Calculated properties

AM05 predicts that GeSi2 in Imm2 (at 2 GPa) (remark: without LO-TO splitting) has a maximum zone-center phonon frequency (no LO-TO splitting) of 492 cm^-1.
revPBE+D3(BJ) predicts that Li2ClBr in P3m1 (+2% biaxial strain in the (0001) plane, other dimensions held) (remark: without LO-TO splitting) has a maximum zone-center phonon frequency (no LO-TO splitting) of 369 cm^-1.